[DFT-r2SCAN] Y4ZnSi3 [Pmm2] (remark: the magnetic order is undecided): maximum on-site magnetic moment = 0.10 μB, magnetization = 0.01 T, abs((N_↑ − N_↓)/(N_↑ + N_↓)) at EF = 10 %, energy of the lowest non-ferromagnetic order relative to the ferromagnetic state = 0.0 meV per magnetic atom
[DFT-r2SCAN] (131)-oriented LaCoGe2 surface [Cmcm, #63]: r2SCAN molecular adsorption energy of H2O = -0.77 eV
[DFT-r2SCAN] V8GaC4 [C2/m]: mass density = 6.03 g/cm³, signed distance to the hull of all other phases (positive above) = 41 meV/atom, cohesive energy per atom = 5.97 eV/atom, electronic DOS g(EF) = 0.69 per eV per atom
[DFT-r2SCAN] (001)-oriented Y2Co2Si2C surface [C2/m, #12]: E_surf = 1.35 J/m^2
[DFT-r2SCAN] (311)-oriented C15 SrIr2 surface: E_surf = 1.43 J/m^2
[r2SCAN+rVV10] Gd2Hg [Pnma, #62]: bulk modulus = 57 GPa
[DFT-r2SCAN] MgSnO3 [R3c]: low-frequency dielectric constant = 10.6; vs measured: MgSnO3 (phase not stated): static permittivity 33 (ceramic, 293 K, at 1 MHz)
[r2SCAN, harmonic] In3AlN4 [Cm]: min ω_opt(Γ) (r2SCAN, < 0 if imaginary) = 92 1/cm, highest zone-centre mode frequency from r²SCAN, neglecting LO–TO splitting = 645 1/cm, lowest phonon frequency at cell-doubling wave vectors from r2SCAN (negative values denote imaginary modes) = 68 1/cm, most negative vibrational frequency with the r2SCAN meta-GGA (0 if all frequencies are real) = 0 1/cm, phonon cutoff frequency from r2SCAN = 700 1/cm, first moment of the normalized r2SCAN phonon density of states = 374 1/cm